Computed values

B2NP in Pmm2, at 0.5 GPa / PBE+D3(BJ) (remark: doubtful: the k-points may have missed a band edge, or a crossing of bands) / conduction-band effective mass 0.57 mₑ